Simulation summary

compound  system  functional  remark  reaction energy of the ligand's uptake [eV]
HfO<sub>2</sub>(-111) (monoclinic phase, bare surface)  reaction Hf(acac)3* + Hacac(g) → Hf(acac)4* + H* (on O) at a top Hf atom (originally bonded to 6 O), 1.31 nm² cell  ωB97M-V//r2SCAN+rVV10  not checked against measurements; a state may be metastable; crowded by its periodic images  -1.44